Computed values

Crystal	Case	Theory	Remark	Core-level N 1s binding energy (from the vacuum level of the adsorbate-free surface, calibrated to one measured line) [eV]	Core-level N 1s binding-energy shift (relative to the substrate's own line) [eV]
Si3N4 (amorphous, 4.3 NH2 + 4.3 NH per nm²)	surface N atom (bonded to 2 H and Si, and to Hf of the adsorbate; donating 2 H bonds to N; 0.8 Å below the adsorbate-free surface's top heavy atom) beside intact adsorbed Hf(NMe2)4, coverage 0.86 per nm²	HSE06 ΔSCF on r2SCAN+rVV10 geometries	its lab check passed, but had no case like this; one small patch, and a learned potential made the glass; the surface is metastable, as it has a lower form; a bond of the surface opens	402.68	1.61